Calculated properties

Formula & Space group & System & Functional & Remark & E$_{CBM}$ − E$_{SS}$ (lowest unoccupied surface state) [eV] & Mean tensile surface stress (τ$_{11}$ + τ$_{22}$)/2 [N/m] \\
\hline
GeP$_3$Rb$_5$ & Pnma & (100) surface, Rb-terminated, with Rb beneath & r²SCAN+rVV10 & The ionisation energy lies outside the usual range, so it may be wrong & 0.44 & 0.2 \\